Simulation summary

bare rutile GeO2(110), ordered monolayer of the alcohol C4H10O (R-OH → RO* + H*, R = butyl, H* on a surface anion), 2.8 molecules per nm², 1 per cell
functional: r2SCAN+rVV10 on rev-vdW-DF2 geometries
remark: this kind of calculation missed its lab check; sensitive to the slab's thickness; such changes were mostly too negative
coating-induced work function change Δφ from the vacuum level shift under flat-band conditions: -1.69 eV

bare Ir(111), ordered monolayer of the alcohol C8H18O (R-OH → RO* + ½ H2, R = octyl), 3.93 molecules per nm², 1 per cell
functional: BEEF-vdW on rev-vdW-DF2 geometries
remark: this kind of calculation missed its lab check; such changes were mostly too negative
ΔΦ: -1.06 eV

clean rutile SnO2(110) slab, ordered monolayer of the amine C4H11N (R-NH2 → RNH2*, R = butyl), 3.11 molecules per nm², 2 per cell
functional: r2SCAN+rVV10 on rev-vdW-DF2 geometries
remark: this kind of calculation missed its lab check; sensitive to the slab's thickness; such changes were mostly too negative
coating-induced work function change Δφ from the vacuum level shift under flat-band conditions: -2.46 eV

(0001) face of bare rhenium, ordered monolayer of the thiol C18H38S (R-SH → RS* + ½ H2, R = octadecyl), 4.36 molecules per nm², 2 per cell
functional: r2SCAN+rVV10 on rev-vdW-DF2 geometries
remark: this kind of calculation missed its lab check; such changes were mostly too negative
ΔΦ: -1.89 eV

bare ZrN(100), ordered monolayer of the carboxylic acid C7H6O2 (R-COOH → RCOO* + ½ H2, R = phenyl), 3.82 molecules per nm², 2 per cell
functional: r2SCAN+rVV10 on rev-vdW-DF2 geometries
remark: this kind of calculation missed its lab check; such changes were mostly too negative
ΔΦ: 0.06 eV

bare (001) surface of the monoclinic polymorph of HfO2, ordered monolayer of the phosphonic acid C6H6F9O3P (R-PO(OH)2 → RPO3H* + H*, R = 1H,1H,2H,2H-perfluorohexyl, H* on a surface anion), 2.53 molecules per nm², 2 per cell
functional: optB88-vdW on rev-vdW-DF2 geometries
remark: this kind of calculation missed its lab check; such changes were mostly too negative; the surface may rebuild to a lower form; protons moved, so the layer isn't quite the equation's product; includes a rearrangement of the surface
coating-induced work function change Δφ from the vacuum level shift under flat-band conditions: -1.11 eV

(0001) face of bare titanium, ordered monolayer of the carboxylic acid C9H18O2 (R-COOH → RCOO* + ½ H2, R = octyl), 5.39 molecules per nm², 2 per cell
functional: optB88-vdW on rev-vdW-DF2 geometries
remark: this kind of calculation missed its lab check; r2SCAN+rVV10's magnetism here may be an artefact; such changes were mostly too negative; noisy by about 0.05 eV; a carboxylate has bent over, and binds through its carbon too; without spin, though the layer may be magnetic
ΔΦ: -1.34 eV

bare (001) surface of the monoclinic polymorph of ZrO2, ordered monolayer of the sulfonic acid C8H18O3S (R-SO3H → RSO3* + H*, R = octyl, H* on a surface anion), 3.73 molecules per nm², 1 per cell
functional: r2SCAN+rVV10 on rev-vdW-DF2 geometries
remark: this kind of calculation missed its lab check; such changes were mostly too negative; the surface may rebuild to a lower form
coating-induced work function change Δφ from the vacuum level shift under flat-band conditions: -0.96 eV

(111) face of bare aluminum, ordered monolayer of the alkyne C8H6 (R-C≡CH → RCC* + ½ H2, R = phenyl), 4.15 molecules per nm², 2 per cell
functional: optB88-vdW on rev-vdW-DF2 geometries
remark: this kind of calculation missed its lab check; such changes were mostly too negative; noisy by about 0.05 eV; a thicker slab binds a little more weakly
ΔΦ: -0.78 eV

bare Ta(110), ordered monolayer of the carboxylic acid C7H6O2 (R-COOH → RCOO* + ½ H2, R = phenyl), 3.72 molecules per nm², 2 per cell
functional: optB88-vdW on rev-vdW-DF2 geometries
remark: this kind of calculation missed its lab check; such changes were mostly too negative; noisy by about 0.05 eV; a carboxylate has bent over, and binds through its carbon too
ΔΦ: -1.23 eV

OH-saturated 4H-SiC(0001), each outermost Si carrying one OH, ordered monolayer of the silanetriol C11H26O3Si (O-H* + R-Si(OH)3 → O-Si(OH)2R* + H2O, R = undecyl), 3.49 molecules per nm², 2 per cell
functional: rev-vdW-DF2
remark: this kind of calculation missed its lab check; on the hexagonally stacked one of this polytype's two terraces; such changes were mostly too negative; the silanes aren't cross-linked; the uncoated slab has two close forms, which differ in work function
coating-induced work function change Δφ from the vacuum level shift under flat-band conditions: 0.52 eV

bare NiAl(110), ordered monolayer of the thiol C18H38S (R-SH → RS* + ½ H2, R = octadecyl), 4.33 molecules per nm², 1 per cell
functional: optB88-vdW on rev-vdW-DF2 geometries
remark: this kind of calculation missed its lab check; such changes were mostly too negative; noisy by about 0.05 eV
ΔΦ: -1.62 eV

bare tetragonal SrTiO3(001), SrO-ended, ordered monolayer of the sulfonic acid C8H18O3S (R-SO3H → RSO3* + H*, R = octyl, H* on a surface anion), 3.3 molecules per nm², 1 per cell
functional: r2SCAN+rVV10 on rev-vdW-DF2 geometries
remark: this kind of calculation missed its lab check; such changes were mostly too negative
coating-induced work function change Δφ from the vacuum level shift under flat-band conditions: 1.55 eV

(111) face of bare platinum, ordered monolayer of the carboxylic acid C7H5F9O2 (R-COOH → RCOO* + ½ H2, R = 1H,1H,2H,2H-perfluorohexyl), 3.75 molecules per nm², 1 per cell
functional: r2SCAN+rVV10 on rev-vdW-DF2 geometries
remark: this kind of calculation missed its lab check; such changes were mostly too negative
ΔΦ: 0.05 eV

unpassivated (0001) face of hexagonal La2O3, ordered monolayer of the sulfonic acid C10H5F17O3S (R-SO3H → RSO3* + H*, R = 1H,1H,2H,2H-perfluorodecyl, H* on a surface anion), 2.49 molecules per nm², 1 per cell
functional: BEEF-vdW on rev-vdW-DF2 geometries
remark: this kind of calculation missed its lab check; such changes were mostly too negative; includes a rearrangement of the surface
coating-induced work function change Δφ from the vacuum level shift under flat-band conditions: -0.24 eV

H-terminated Si(110) (one H per surface Si atom), ordered monolayer of the alkyne C20H38 (Si-H* + R-C≡CH → Si-CH=CHR*, R = octadecyl), 4.79 molecules per nm², 2 per cell
functional: r2SCAN+rVV10 on rev-vdW-DF2 geometries
remark: this kind of calculation missed its lab check; such changes were mostly too negative
coating-induced work function change Δφ from the vacuum level shift under flat-band conditions: -1.00 eV

bare RuO2(110), ordered monolayer of C6H6O (R-OH → RO* + H*, R = phenyl, H* on a surface anion), 2.55 molecules per nm², 1 per cell
functional: r2SCAN+rVV10 on rev-vdW-DF2 geometries
remark: this kind of calculation missed its lab check; r2SCAN+rVV10's magnetism here may be an artefact; such changes were mostly too negative; without spin, though the layer may be magnetic
ΔΦ: -0.68 eV

(111) face of bare rhodium, ordered monolayer of the phosphonic acid C11H23O3P (R-PO(OH)2 → RPO3H* + ½ H2, R = undec-10-enyl), 3.22 molecules per nm², 1 per cell
functional: r2SCAN+rVV10 on rev-vdW-DF2 geometries
remark: this kind of calculation missed its lab check; such changes were mostly too negative
ΔΦ: -1.06 eV

(111) face of bare silver, ordered monolayer of the phosphonic acid C6H7O3P (R-PO(OH)2 → RPO3* + H2, R = phenyl), 4.63 molecules per nm², 2 per cell
functional: optB88-vdW on rev-vdW-DF2 geometries
remark: this kind of calculation missed its lab check; such changes were mostly too negative; noisy by about 0.05 eV
ΔΦ: 0.26 eV

bare wurtzite ZnO(10-10), ordered monolayer of the carboxylic acid C13H10O2 (R-COOH → RCOO* + H*, R = biphenyl-4-yl, H* on a surface anion), 2.98 molecules per nm², 1 per cell
functional: rev-vdW-DF2
remark: this kind of calculation missed its lab check; such changes were mostly too negative
coating-induced work function change Δφ from the vacuum level shift under flat-band conditions: -1.11 eV

β-Si3N4(0001) with surface densities of 6.0 nm⁻² for OH and 6.0 nm⁻² for NH, ordered monolayer of the silanetriol C7H10O3Si (O-H* + R-Si(OH)3 → O-Si(OH)2R* + H2O, R = benzyl), 2 molecules per nm², 1 per cell
functional: optB88-vdW on rev-vdW-DF2 geometries
remark: this kind of calculation missed its lab check; such changes were mostly too negative; the silanes aren't cross-linked
coating-induced work function change Δφ from the vacuum level shift under flat-band conditions: -0.80 eV

(0001) face of bare cobalt, ordered monolayer of the thiol C12H26S (R-SH → RS* + ½ H2, R = dodecyl), 5.44 molecules per nm², 2 per cell
functional: BEEF-vdW on rev-vdW-DF2 geometries
remark: this kind of calculation missed its lab check; such changes were mostly too negative
ΔΦ: -1.56 eV

hydroxylated α-Al2O3(1-102) with terminal and bridging OH densities of 4.1 and 4.1 nm⁻² respectively, ordered monolayer of the aminosilane C14H16F17NSi (O-H* + R-SiMe2(NMe2) → O-SiMe2R* + HNMe2, R = 1H,1H,2H,2H-perfluorodecyl), 2.05 molecules per nm², 1 per cell
functional: optB88-vdW on rev-vdW-DF2 geometries
remark: this kind of calculation missed its lab check; such changes were mostly too negative
coating-induced work function change Δφ from the vacuum level shift under flat-band conditions: 0.51 eV

bare (100)-oriented TiN surface, ordered monolayer of the sulfonic acid C8H18O3S (R-SO3H → RSO3* + ½ H2, R = octyl), 3.74 molecules per nm², 1 per cell
functional: r2SCAN+rVV10 on rev-vdW-DF2 geometries
remark: this kind of calculation missed its lab check; such changes were mostly too negative
ΔΦ: 1.24 eV